Task: estimate the HSE06 result for Au substituting for Ir in Sr2CaLaIr [P4/mmm] (1 in 6).
Answer: energy of substitution -0.43 eV

Task: estimate the PET-OMAD-S (machine-learned potential) result for a Br-for-S substitution (BrS) (site 3 of 6) in S3 Sn2 Te1 [P3m1, no. 156] (1 in every 18 substituted) (remark: doubtful: it includes the strain energy of another functional's geometry).
Answer: energy of substitution -0.18 eV

Task: estimate the PET-OMat-S (machine-learned potential) result for a Ga-for-Hg substitution (GaHg) in Cd1 Hg1 S1 Te1 [I2$_1$2$_1$2$_1$, no. 24] (1 in every 8 substituted).
Answer: energy of substitution -0.54 eV

Task: estimate the WC result for I substituting for S in MgHgS2 [R-3m] (1 in 14) (remark: doubtful: it includes the strain energy of another functional's geometry).
Answer: energy of substitution 1.09 eV

Q: What does r2SCAN+rVV10 give for Fe on a lattice site (FeRu) in Ru (ruthenium metal) (1 in every 36 substituted)?
A: The energy of substitution is 0.42 eV.

Task: estimate the MS0 result for a Sn-for-Si substitution (SnSi) (site 2 of 7) in C2 Ge7 Si7 [P1, no. 1] (1 in every 14 substituted) (remark: doubtful: it includes the strain energy of another functional's geometry).
Answer: energy of substitution 0.94 eV

Q: What does BEEF-vdW give for Pb substituting for Ga in In5Ga3As8 [R3] (1 in 6) (remark: doubtful: it includes the strain energy of another functional's geometry)?
A: The energy of substitution is 0.69 eV.

Q: What does PBEsol give for a Ta-for-Ti substitution (TaTi) in Ga1 Mg2 Ti1 [P4/mmm, no. 123] (1 in every 8 substituted)?
A: The energy of substitution is 0.80 eV.

Task: estimate the PBEsol result for Cd substituting for Zn in TiZnIn2 [P4/mmm] (1 in 8).
Answer: energy of substitution 0.20 eV

Task: estimate the mBEEF result for a La-for-K substitution (LaK) in KNbO$_3$ (potassium niobium oxide) [Pm, no. 6] (1 in every 6 substituted) (remark: doubtful: it includes the strain energy of another functional's geometry).
Answer: energy of substitution -2.69 eV

Q: What does r2SCAN give for a Sb-for-Hg substitution (SbHg) in Cs1 Hg1 Li1 Te2 [I$\bar{4}$m2, no. 119] (1 in every 5 substituted)?
A: The energy of substitution is 1.58 eV.

Task: estimate the HSE06+D3(BJ) result for Ti substituting for Hf in HfZr3STe7 [P3m1] (1 in 4).
Answer: energy of substitution 0.59 eV

Task: estimate the PET-OMat-S (machine-learned potential) result for a Pt-for-Ni substitution (PtNi) in Cu1 Ni1 Zn1 Zr1 [F$\bar{4}$3m, no. 216] (1 in every 8 substituted).
Answer: energy of substitution -0.91 eV

Task: estimate the HSE06 result for a Ga-for-Zn substitution (GaZn) in Pt6 Sc1 Zn1 [P4/mmm, no. 123] (1 in every 4 substituted).
Answer: energy of substitution -0.63 eV

Task: estimate the LDA result for Bi substituting for Pt (site 2 of 2) in ZrTa2Pt2Se10 [P3m1] (1 in 6) (remark: doubtful: it includes the strain energy of another functional's geometry).
Answer: energy of substitution 1.17 eV

Q: What does HSE06 give for an O-for-N substitution (ON) (site 1 of 2) in N6 Sc1 Zr5 [C2/m, no. 12] (1 in every 18 substituted)?
A: The energy of substitution is -1.44 eV.

Task: estimate the PET-OMat-S (machine-learned potential) result for a Rh-for-Pd substitution (RhPd) in MoSi2-type Ti$_2$Pd (1 in every 9 substituted).
Answer: energy of substitution -0.43 eV

Q: What does r2SCAN give for Cr substituting for Mn in Mn2Pd4SnSb [R-3m] (1 in 8)?
A: The energy of substitution is 0.64 eV.

Task: estimate the r2SCAN result for a F-for-O substitution (FO) in a sheet of H2 O6 P2 Zr1 (1 in every 18 substituted).
Answer: energy of substitution 2.62 eV

Task: estimate the BLYP result for a P-for-Te substitution (PTe) (site 1 of 3) in Cd5 Mg1 Te6 [P$\bar{4}$m2, no. 115] (1 in every 12 substituted) (remark: doubtful: it includes the strain energy of another functional's geometry).
Answer: energy of substitution 1.62 eV

Q: What does PET-OMat-S (machine-learned potential) give for a Cd-for-Zn substitution (CdZn) in S3 Sr2 Zn1 [Pnma, no. 62] (1 in every 8 substituted)?
A: The energy of substitution is 0.54 eV.

Q: What does OFR2 give for a S-for-N substitution (SN) (site 1 of 2) in C1 N2 Ta3 [P$\bar{6}$m2, no. 187] (1 in every 16 substituted) (remark: doubtful: it includes the strain energy of another functional's geometry)?
A: The energy of substitution is 1.79 eV.

Q: What does GAM give for a Li-for-Au substitution (LiAu) (next to 12 Pd) in Au3 Pd8 [C2/m, no. 12] (1 in every 9 substituted) (remark: doubtful: it includes the strain energy of another functional's geometry)?
A: The energy of substitution is -0.19 eV.

Q: What does PBEsol give for a Si-for-Ge substitution (SiGe) (next to 3 Cu and 6 Sc) in Cu1 Ge1 Sc1 [P31m, no. 157] (1 in every 9 substituted)?
A: The energy of substitution is 0.00 eV.

Q: What does SevenNet-0 (machine-learned potential) give for N substituting for B in Ta2Co6B [Fm-3m] (1 in 4)?
A: The energy of substitution is 0.92 eV.

Q: What does HSE06 give for a vanadium-for-Hf substitution in B4 Hf1 Ta1 [P6/mmm, no. 191] (1 in every 4 substituted)?
A: The energy of substitution is 0.92 eV.

Task: estimate the MACE-MPA-0 (machine-learned potential) result for an Al-for-Co substitution (AlCo) in Co1 Fe7 [Pmmm, no. 47] (1 in every 4 substituted).
Answer: energy of substitution -0.39 eV

Task: estimate the r2SCAN+D3(BJ)-ATM result for a Hg-for-Zn substitution (HgZn) (next to 4 S) in S2 Te3 Zn5 [I$\bar{4}$m2, no. 119] (1 in every 15 substituted).
Answer: energy of substitution 1.28 eV

Q: What does BLYP give for Mo substituting for V in Ti2VCN2 [I4/mmm] (1 in 5) (remark: doubtful: it includes the strain energy of another functional's geometry)?
A: The energy of substitution is 1.20 eV.

Q: What does r2SCAN give for a Eu-for-Ba substitution (EuBa) in Au1 Ba1 Ga1 Zn2 [I4mm, no. 107] (1 in every 5 substituted)?
A: The energy of substitution is -0.15 eV.

Q: What does HSE06 give for a Ba-for-Ra substitution (BaRa) in Hf1 O6 Ra1 Sn1 Sr1 [F$\bar{4}$3m, no. 216] (1 in every 4 substituted) (remark: doubtful: it includes the strain energy of another functional's geometry)?
A: The energy of substitution is -0.59 eV.

Q: What does PBEsol give for a Ni-for-Al substitution (NiAl) (site 1 of 2) in Al3 Pt12 W1 [P4/mmm, no. 123] (1 in every 6 substituted)?
A: The energy of substitution is 3.01 eV.